1. amorphous indium zinc oxide with an atomic In:Zn ratio of 2:1, In atom (bonded to 5 O at 2.02 to 2.19 Å), defect-free quenched configuration #6: LAK on r²SCAN geometries (remark: such values missed their lab check, which had only other elements; a learned potential made the glass; the sign means little, as η is near 1) ¹¹⁵In quadrupolar coupling constant C_Q 187 MHz
2. amorphous indium gallium oxide with an atomic In:Ga ratio of 2:1, In atom (bonded to 5 O; 2.50 Å from the defect) at interstitial H (charge -1; as H on metal; nearest metals Ga at 1.5 Å, In at 2.5 Å, Ga at 2.6 Å, Ga at 3.1 Å and In at 3.4 Å): LAK on r²SCAN geometries (remark: such values missed their lab check, which had only other elements; a learned potential made the glass; usually not the lowest form at this charge; includes a lasting rearrangement of the glass) ¹¹⁵In quadrupolar coupling constant C_Q 377 MHz
3. amorphous indium gallium oxide with an atomic In:Ga ratio of 3:1, In atom (bonded to 5 O; 3.52 Å from the defect) at an O vacancy (charge +2; the missing O was bonded to 3 In and 1 Ga; nearest metals In at 2.1 Å, Ga at 2.4 Å, In at 2.5 Å, In at 2.7 Å and Ga at 3.3 Å): HSE06 on r²SCAN geometries (remark: such values missed their lab check, which had only other elements; a learned potential made the glass) ¹¹⁵In quadrupolar coupling constant C_Q 170 MHz
4. amorphous In-Ga-Zn oxide (In:Ga:Zn = 5:1:3), In atom (bonded to 4 O; to 5 O without the defect; 2.56 Å from the defect) at an O vacancy (charge +2; the missing O was bonded to 2 In and 2 Zn; nearest metals In at 2.1 Å, Zn at 2.2 Å, In at 2.6 Å, Zn at 2.8 Å and In at 3.4 Å): LAK on r²SCAN geometries (remark: such values missed their lab check, which had only other elements; a learned potential made the glass) ¹¹⁵In quadrupolar coupling constant C_Q 268 MHz
5. amorphous In2O3, In atom (bonded to 6 O; 2.58 Å from the defect) at interstitial H (charge -1; as a hydroxyl; nearest metals In at 2.5 Å, In at 2.6 Å, In at 2.7 Å, In at 2.8 Å and In at 2.9 Å): HSE06 on r²SCAN geometries (remark: such values missed their lab check, which had only other elements; a learned potential made the glass; it may ionize in a larger cell; metals trap two of the electrons, and in HSE06 such forms are almost never as stable as charge +1; includes a lasting rearrangement of the glass) ¹¹⁵In quadrupolar coupling constant C_Q 301 MHz
6. amorphous indium zinc oxide with an atomic In:Zn ratio of 5:1, In atom (bonded to 6 O; 4.00 Å from the defect) at interstitial H (charge -1; as H on metal; nearest metals In at 1.8 Å, In at 2.2 Å, In at 2.8 Å, In at 3.0 Å and In at 3.3 Å): LAK on r²SCAN geometries (remark: such values missed their lab check, which had only other elements; a learned potential made the glass; the structure isn't a minimum in HSE06; usually not the lowest form at this charge) ¹¹⁵In quadrupolar coupling constant C_Q -263 MHz
7. amorphous In-Ga-Zn oxide (In:Ga:Zn = 3:1:1), In atom (bonded to 6 O; to 5 O without the defect; 3.62 Å from the defect) at interstitial H (charge -1; as a hydroxyl; nearest metals Zn at 2.5 Å, In at 2.6 Å, In at 2.6 Å, Ga at 2.6 Å and In at 2.9 Å): LAK on r²SCAN geometries (remark: such values missed their lab check, which had only other elements; a learned potential made the glass; metals trap two of the electrons, and in HSE06 such forms are almost never as stable as charge +1; includes a lasting rearrangement of the glass) ¹¹⁵In quadrupolar coupling constant C_Q 254 MHz
8. amorphous In-Ga oxide (In:Ga = 1:1), In atom (bonded to 5 O at 2.04 to 2.36 Å), defect-free, quenched sample 6: LAK on r²SCAN geometries (remark: such values missed their lab check, which had only other elements; a learned potential made the glass; the sign means little, as η is near 1) ¹¹⁵In quadrupolar coupling constant C_Q 257 MHz
9. amorphous In-Zn oxide (In:Zn = 1:1), In atom (with a share of the trapped electrons; neighbours O at 2.23, 2.27, 2.29 and 2.31 Å; nearest metal Zn at 2.93 Å; 1.93 Å from the defect) at an O vacancy with one H 2.3 Å away (charge -1; as H on metal; the missing O was bonded to 1 In and 3 Zn; the metals nearest to the vacant site are In at 1.9 Å, Zn at 2.0 Å, Zn at 2.2 Å, Zn at 2.2 Å and In at 3.0 Å): LAK on r²SCAN geometries (remark: such values missed their lab check, which had only other elements; a learned potential made the glass; it may ionize in a larger cell; metals trap two of the electrons, and in HSE06 such forms are almost never as stable as charge +1) ¹¹⁵In quadrupolar coupling constant C_Q -175 MHz, electric field gradient asymmetry parameter 0.28
10. a-In–Ga–Zn–O with cation ratio In:Ga:Zn = 1:1:2, In atom (bonded to 6 O; 3.15 Å from the defect) at an O vacancy holding two H (charge 0; as two H on metals; the missing O was bonded to 1 Ga and 2 Zn; nearest metals Ga at 1.9 Å, Zn at 1.9 Å, Zn at 2.1 Å, Zn at 3.1 Å and Ga at 3.3 Å): LAK on r²SCAN geometries (remark: such values missed their lab check, which had only other elements; a learned potential made the glass; the sign means little, as η is near 1) ¹¹⁵In quadrupolar coupling constant C_Q 134 MHz
11. a-In–Ga–Zn–O with cation ratio In:Ga:Zn = 2:1:3, In atom (bonded to 6 O; 3.49 Å from the defect) at interstitial H (charge -1; as H on metal; nearest metals Zn at 1.6 Å, Zn at 1.7 Å, Zn at 2.8 Å, Zn at 2.8 Å and Ga at 3.0 Å): LAK on r²SCAN geometries (remark: such values missed their lab check, which had only other elements; a learned potential made the glass; usually not the lowest form at this charge; the sign means little, as η is near 1) ¹¹⁵In quadrupolar coupling constant C_Q -209 MHz
12. a-In–Ga–Zn–O with cation ratio In:Ga:Zn = 10:1:1, In atom (bonded to 6 O; to 5 O without the defect; 2.69 Å from the defect) at interstitial H (charge -1; as a hydroxyl; nearest metals In at 2.5 Å, In at 2.6 Å, In at 2.7 Å, In at 2.7 Å and In at 3.0 Å): r2SCAN (remark: such values missed their lab check, which had only other elements; a learned potential made the glass; it may ionize in a larger cell; metals trap two of the electrons, and in HSE06 such forms are almost never as stable as charge +1; includes a lasting rearrangement of the glass) ¹¹⁵In quadrupolar coupling constant C_Q 231 MHz, electric field gradient asymmetry parameter 0.65
13. InGaZnO₄ (amorphous, low density, 5.53 g/cm³), In atom (bonded to 6 O; 3.59 Å from the defect) at an O vacancy with one H 3.2 Å away (charge -1; as H on metal; the missing O was bonded to 3 In and 1 Ga; the metals nearest to the vacant site are Zn at 1.4 Å, In at 1.8 Å, In at 2.3 Å, Ga at 3.0 Å and Ga at 3.5 Å): LAK on r²SCAN geometries (remark: such values missed their lab check, which had only other elements; a learned potential made the glass; metals trap two of the electrons, and in HSE06 such forms are almost never as stable as charge +1; includes a lasting rearrangement of the glass) ¹¹⁵In quadrupolar coupling constant C_Q -123 MHz
14. a-In–Ga–Zn–O with cation ratio In:Ga:Zn = 3:2:1, In atom (bonded to 6 O; 3.81 Å from the defect) at an O vacancy holding two H (charge 0; as two H on metals; the missing O was bonded to 2 In, 1 Ga and 1 Zn; nearest metals Zn at 1.7 Å, Ga at 2.0 Å, In at 2.8 Å, In at 2.8 Å and In at 3.2 Å): LAK on r²SCAN geometries (remark: such values missed their lab check, which had only other elements; a learned potential made the glass; includes a lasting rearrangement of the glass) ¹¹⁵In quadrupolar coupling constant C_Q 252 MHz
15. amorphous indium gallium oxide with an atomic In:Ga ratio of 1:2, In atom (bonded to 6 O at 2.10 to 2.25 Å), defect-free quenched configuration #8: LAK on r²SCAN geometries (remark: such values missed their lab check, which had only other elements; a learned potential made the glass) ¹¹⁵In quadrupolar coupling constant C_Q 166 MHz